Computed values

KPt5 (P6/mmm); r²SCAN; bulk modulus K: 161 GPa
CsHf2N3 (P6_3/mmc); r²SCAN; bulk modulus K: 140 GPa